DFT results

When a substitutional Ni impurity at the Mg site in periclase (MgO) (charge +1, spin 1/2, about D4h symmetry) is calculated with DD-PBE0 on HSE06 geometries, the total spin population on the Mg atoms is 0.01 electrons, the total spin population on the Ni atoms is 1.00 electrons and the total spin population on the O atoms is -0.01 electrons.